Q: What does r²SCAN give for Ti12Al6C5N (space group P-31m, no. 162)?
A: The volume per atom is 13.7 Å3/atom.

Task: estimate the r²SCAN result for a neutral hafnium self-interstitial in HfZr3O8 (space group C222, no. 21) (36-atom supercell, elemental reference states) (remark: doubtful: a label or description may not fit the structure that was computed).
Answer: defect formation energy 3.92 eV